Calculated properties

monoclinic BrCs₅H₄ [#12], neutral point defect Va_{Cs} (next to 6 H), pure-element reservoirs, 30-atom supercell / PBEsol / defect formation energy 2.64 eV
(001)-oriented orthorhombic Cu₅Zn₆ surface [#71], thickness t = 11.3 Å / SG4 / calculated band gap 0.00 eV
hexagonal Cu₃Sn [#194], point defect Ir_{Sn}, substitution level 1/6 / PET-OMAD-S (machine-learned potential) / substitution energy 0.80 eV
Y2Pd2Cu3 [C2/m], (100) surface, 4.4 Å film / r2SCAN / density of states within about 0.2 eV of the Fermi level 0.443 states/eV per atom
monoclinic Ag₂Au₃CaMg [#5] / HSE12s / density of states within about 0.4 eV of the Fermi level 0.292 states/eV per atom / energy of mixing from CaMgAg5 and CaMgAu5 in the I-4m2 structure -40.23 meV/atom
InAl5Sb6 [Pm] / TPSS (remark: doubtful: it includes the strain energy of another functional's geometry) / energy of formation -0.11 eV per atom
(100)-oriented tetragonal AsAuSr surface [#109], thickness t = 8.8 Å / r2SCAN / work function 3.10 eV
In2AlBSb4 [Pmm2], Ga substituting for B, 1 in 4 / PBEsol / substitution energy -2.04 eV
(112̄0)-oriented rhombohedral S₃Zr₂ surface [#148], thickness t = 12.3 Å / vdW-DF3-opt2 / density of states within about 0.2 eV of the Fermi level 0.418 states/eV per atom
Mn2Fe2Co [R-3m], (10-11) surface, 8.4 Å film / MACE-MPA-0 (machine-learned potential) / surface energy 2.91 J/m²
RuPt2Au [R-3m] / PET-OMAD-S (machine-learned potential) / elastic constant C44 52.41 GPa / Poisson's ratio (Hill average) 0.367 / longitudinal speed of sound in a polycrystal 4.215 km/s / transverse speed of sound in a polycrystal 1.935 km/s / elastic Debye temperature 263.0 K
(101̄0)-oriented rhombohedral CoCuSn₆ surface [#148], thickness t = 3.5 Å / HSE06 (remark: doubtful: it includes the strain energy of another functional's geometry) / surface energy 0.58 J/m²
rhombohedral LuN₃W [#161] / HSE06 / lattice constant a 5.471 Å / lattice constant c 13.96 Å / density 11.03 g/cm³ / mean distance to the nearest neighbour 1.953 Å / mean distance from W to its 3 nearest neighbours 1.865 Å
Tl2GeF6 [Fm-3m] / TASK / calculated widest gap near the Fermi level 7.096 eV / calculated gap between filled and empty levels 7.096 eV
(010)-oriented monoclinic Li₂NiO₃ surface [#12], thickness t = 8.4 Å / HSE06 (remark: doubtful: differences from other cells or methods may come from unequal k-meshes, smearings or other settings) / ionization potential 6.56 eV
hexagonal BCNa [#187] / AM05 / elastic constant C44 47.33 GPa / Poisson's ratio (Hill average) 0.185 / longitudinal speed of sound in a polycrystal 10.35 km/s / transverse speed of sound in a polycrystal 6.431 km/s / elastic Debye temperature 996.3 K